Computed values

[HSE06] hexagonal ordered Ta0.4Nb0.6N (P-6m2): calculated bandgap energy = 0.00 eV
[HSE06] orthorhombic SnTe (Cmc2_1): calculated bandgap energy = 0.55 eV [experiment: SnTe (phase not stated): band gap 0.3 eV (4 K, approximate)]